Simulation summary

- SnS3 (space group P21/m): r2SCAN+rVV10 rigidity modulus 10 GPa, tensile modulus 25 GPa
- Mn2O(AsO4) (space group C2/c): r2SCAN+U rigidity modulus 53 GPa, tensile modulus 137 GPa